First-principles data

RPBE ΔSCF on r²SCAN+rVV10 geometries run on bare Ru(0001), N atom (in C2H6N; bonded to 2 C, and to 2 Ru of the surface) of the adsorbed product of the step Hf(NMe2)4 → Hf(NMe2)3* + NMe2*, coverage 0.99 per nm² (remark: its lab check passed, but had no case like this; the product may have lower forms) finished: core-level N 1s binding energy (from the Fermi level, calibrated to one measured line) = 398.49 eV
r²SCAN ΔSCF on r²SCAN+rVV10 geometries run on (0001) face of beta-Si3N4 bearing 6.0 NH2 and 6.0 NH species per square nanometre, surface N atom (bonded to 2 H and Si, and to Hf of the adsorbate; 0.2 Å above the adsorbate-free surface's top heavy atom) beside the adsorbed product of the step N-H* + Hf(OtBu)4 → N-Hf(OtBu)3* + tBuOH, adsorbed at a surface density of 0.67 × 10¹⁴ per cm² (remark: its lab check passed, but had no case like this; the product may have lower forms) finished: core-level N 1s binding energy (from the vacuum level of the adsorbate-free surface, calibrated to one measured line) = 402.64 eV, core-level N 1s binding-energy shift (relative to the substrate's own line) = 2.22 eV, initial-state part of the N 1s shift (relative to the substrate's own line) = 1.47 eV, final-state (screening) part of the N 1s shift (relative to the substrate's own line) = 0.75 eV